Calculations on the second transition state in the aqueous cleavage of the Si-O bond of Si(OH)3-OAl(OH)2(H2O) (a cluster model of a silicate of Al) by H3PO4 (3 further explicit waters, etchant at 1 mol/L, associative path; at this point: H transfer) with ωB97M-V/SMD//B3LYP-D4 yield a Wiberg bond order between the central Si and the leaving O of 0.62, an IAO charge on the central Si atom of 1.89 e and an IAO charge on the leaving O of -0.96 e. Calculations on the second intermediate in the aqueous cleavage of the Si-O bond of Si(OSiH3)2(OCH3)-OSiH3 (a cluster model of SiO2) by HF (3 further explicit waters, etchant at 1 mol/L, associative path; at this point: adduct) with ωB97M-V/SMD//B3LYP-D4 yield a Wiberg bond order between the central Si and the leaving O of 0.34, an IAO charge on the central Si atom of 1.92 e, an IAO charge on the leaving O of -0.84 e and a Si-F Wiberg bond order (new bond) of 0.53. With ωB97M-V/SMD//B3LYP-D4, we obtain for the SiO$_{2}$ model cluster SiF$_{3}$-OSi(OH)$_{3}$ at the second transition state of its silicon–oxygen bond scission by H$_{3}$PO$_{4}$ in aqueous medium (3 further explicit waters, etchant at 1 mol/L, associative path; at this point: Si-O forms) a Wiberg bond order between the central Si and the leaving O of 0.64, an IAO charge on the central Si atom of 2.01 e, an IAO charge on the leaving O of -1.03 e and a Wiberg bond index (WBI) for the incipient Si–O bond of 0.07. With ωB97M-V/SMD//B3LYP-D4, we obtain for the intermediate in the aqueous cleavage of the Si-O bond of Si(OH)2-O in the ring Si(OH)2O(SiH2O)3 (a cluster model of SiO2) by HF with H3O⁺ (3 further explicit waters, etchant at 1 mol/L, its parts already together, associative path; at this point: adduct) a Wiberg bond order between the central Si and the leaving O of 0.66, an IAO charge on the central Si atom of 1.92 e, an IAO charge on the leaving O of -1.00 e and a Si-F Wiberg bond order (new bond) of 0.49. Calculations on the fourth intermediate in the aqueous cleavage of the Si-O bond of Si(OSiH3)2F-OSiH3 (a cluster model of SiO2) by NH3 (3 further explicit waters, etchant at 1 mol/L, associative path; at this point: adduct) with ωB97M-V/SMD//B3LYP-D4 yield a Wiberg bond order between the central Si and the leaving O of 0.35, an IAO charge on the central Si atom of 1.84 e, an IAO charge on the leaving O of -0.83 e and a Si-N Wiberg bond order (new bond) of 0.44. Calculations on the second transition state in the aqueous cleavage of the Si-O bond of Si(OH)3-OTi(OH)3 (a cluster model of a silicate of Ti) by water (helped by H3PO4) (3 further explicit waters, etchant at 1 mol/L, associative path; at this point: H transfer) with ωB97M-V/SMD//B3LYP-D4 yield a Wiberg bond order between the central Si and the leaving O of 0.54, an IAO charge on the central Si atom of 1.87 e and an IAO charge on the leaving O of -0.86 e. With ωB97M-V/SMD//B3LYP-D4, we obtain for the SiF$_{3}$-OSi(OH)$_{2}$F cluster model of SiO$_{2}$ at the second transition state of H$_{3}$PO$_{4}$-mediated Si–O bond hydrolysis in water (3 further explicit waters, etchant at 1 mol/L, associative path; at this point: H transfer) a Wiberg bond order between the central Si and the leaving O of 0.66, an IAO charge on the central Si atom of 2.03 e and an IAO charge on the leaving O of -1.02 e. With ωB97M-V/SMD//B3LYP-D4, we obtain for the second transition state in the aqueous cleavage of the Si-O bond of Si(OH)2-O in the ring Si(OH)2O(Si(OH)2O)3 (a cluster model of SiO2) by H3PO4 (3 further explicit waters, etchant at 1 mol/L, associative path; at this point: Si-O breaks and H transfer) a Wiberg bond order between the central Si and the leaving O of 0.38, an IAO charge on the central Si atom of 1.89 e and an IAO charge on the leaving O of -0.90 e.